{"compound": "PbB₂Se₄", "space_group": "I422", "system": "(100) slab, t_film = 7.4 Å", "method": "hybrid DFT (HSE06)", "ionization potential [eV]": 6.08}
{"compound": "Co2PdNi5", "space_group": "R3m", "system": "(11-20) surface, 6.3 Å film", "method": "PET-OMat-S (machine-learned potential)", "surface energy [J/m²]": 2.11}
{"compound": "Hf2PdH2", "space_group": "I4/mmm", "system": "(101) surface, 6.1 Å film", "method": "DFT (r2SCAN)", "work function [eV]": 3.44}
{"compound": "barium strontium calcium phosphide BaSrCa₄P₄", "space_group": "C2/m", "method": "DFT (r2SCAN)", "elastic Debye temperature [K]": 314.4}
{"compound": "intermetallic W₃Mo", "space_group": "P4/mmm", "system": "neutral Cᵢ, supercell of 32 atoms", "method": "DFT (r2SCAN)", "density of states within about 0.4 eV of the Fermi level [states/eV per atom]": 0.509}
{"compound": "GaGe2Sb", "space_group": "I-42d", "system": "(110) surface, 8.4 Å film", "method": "DFT (PBEsol)", "surface energy [J/m²]": 0.77}
{"compound": "Ag2GeSbS4", "space_group": "Pmn21", "system": "(110) surface, 10.3 Å film", "method": "optPBE-vdW", "electron affinity [eV]": 3.69}
{"compound": "hafnium vanadium nitride Hf₂VN₃", "space_group": "P-3m1", "system": "W_V, 1 in every 4 substituted", "method": "r2SCAN+SOC", "remark": "doubtful", "density of states within about 0.4 eV of the Fermi level [states/eV per atom]": 0.510}
{"compound": "tantalum niobium vanadium nitride TaNb₂VN₄", "space_group": "Pmm2", "method": "DFT (r2SCAN)", "lattice constant a [Å]": 2.911, "lattice constant b [Å]": 5.655, "lattice constant c [Å]": 5.017}
{"compound": "barium yttrium sulfide Ba₂YS₃", "system": "(010)-oriented film, approximately 13 Å thick, indexed in the ordered unit cell, with O on the outermost S sites", "method": "DFT (r2SCAN)", "density of states within about 0.2 eV of the Fermi level [states/eV per atom]": 0.535}
{"compound": "SiGe₂N₄", "space_group": "P2₁/m", "method": "DFT (r2SCAN)", "volume [Å³ per atom]": 11.7}
{"compound": "TaW₂S₃Se₃", "space_group": "Cm", "system": "atomically thin sheet, 2-layer-thick film", "method": "HSE06+D3(BJ)", "density of states within about 0.2 eV of the Fermi level [states/eV per atom]": 0.241}